α-cristobalite SiO2(101) with 4.9 single silanols per nm², reaction O-Zr(NMe2)3* + H2O + H2O → O-Zr(NMe2)2(OH)* + HNMe2 + H2O (co-reactant's ligand exchange; following O-H* + Zr(NMe2)4 → O-Zr(NMe2)3* + HNMe2; the grafted Zr is bonded to one O and one OH of the surface), 1.63 nm² cell / rev-vdW-DF2//r2SCAN+rVV10 (remark: r2SCAN+rVV10 missed its lab check on barriers; a barrierless path may exist) / transition-state energy relative to the adsorbed state 0.20 eV / apparent activation energy (TS relative to the separated reactants) -0.92 eV / reverse barrier height with respect to the products in their adsorbed state 0.58 eV / overall reaction barrier, maximum energy rise from any state to a subsequent state, including product desorption 0.93 eV
Si(100)-(2×1), with one Cl on each dimer atom, etch step (*Si)2CCl2 + HCl(g) → (*Si)CHCl2 + *SiCl (HCl breaking the C-Si back bond; once the site has reacted with 1 Cl2; C in place of the reacting Si atom), 1.18 nm² cell / HSE06-D3(BJ)//r2SCAN+rVV10 with a ωB97M-V cluster correction (remark: r2SCAN+rVV10 missed its lab check on barriers; a lower path may exist; includes the strain of a crowded layer) / intrinsic activation barrier (referenced to the adsorbed reactants) 2.46 eV / E(TS) − E(separated reactants) 2.30 eV / reverse barrier 2.98 eV / overall Ea (max. rise from any state to a later state) 2.46 eV
Si0.5Ge0.5(100)-(2×1) slab with one H adsorbed on each atom of the surface dimers, reaction Si-H* + Hf(NMe2)4 → Si-Hf(NMe2)3* + HNMe2 (Hf(NMe2)4 = tetrakis(dimethylamido)hafnium), 1.22 nm² supercell / ωB97M-V//r2SCAN+rVV10 (remark: r2SCAN+rVV10 missed its lab check on barriers; a lower path may exist; one random arrangement of the alloy) / ΔE‡ (from the adsorbed state) 0.81 eV / apparent barrier (transition state vs. separated reactants) 0.00 eV
a-Si3N4 surface bearing 4.3 NH2 groups and 4.3 NH groups per nm², reaction C6H4N3* + H* → benzotriazole at a full inhibitor layer of benzotriazole (bound by benzotriazole + NH2* → C6H4N3* + NH3; 3.4 per nm²), 1.16 nm² supercell / HSE06-D3(BJ)//r2SCAN+rVV10 (remark: r2SCAN+rVV10 missed its lab check on layers' densities and losses; its edge-sharing tetrahedra may be unusually reactive; one patch of a glass that a learned potential made; the products lie above the transition state; the saddle may be that of another motion; the slab has a lower form) / activation energy 3.22 eV / largest barrier from a minimum on the path itself 3.44 eV